{"compound": "Li3HF2", "space_group": "C2/c", "method": "LDA", "formation energy [eV per atom]": -2.2}